[RPBE//rev-vdW-DF2] the reaction SiN* → N* + Si* on Si-terminated Mo3Si(110): forward barrier Ea,fwd, referenced to the adsorbed reactant = 0.79 eV
[RPBE//rev-vdW-DF2] Me-amd loss from adsorbed Al(Me-amd)(C2H5), giving Al(C2H5)* + Me-amd*, on Al/Sc-terminated Al3Sc(111), Me-amd: N,N'-dimethylacetamidinate (remark: DFT didn't follow the whole path): forward barrier Ea,fwd, referenced to the adsorbed reactant = 0.45 eV